DFT results

DSH gives a neutral Se-on-S antisite (Se_{S}) (site 2 of 2) in Pb4S3Se (space group Cmmm) (supercell of 32 atoms) a calculated largest spacing between adjacent energy levels near the Fermi level of 0.581 eV and a calculated energy of the lowest unoccupied state relative to the highest occupied state of 0.581 eV.
HSE06 predicts that the (010) surface of Cd4ZnS3Se2 (space group Cm) (4.1 Å film) has a calculated energy gap of 3.1 eV.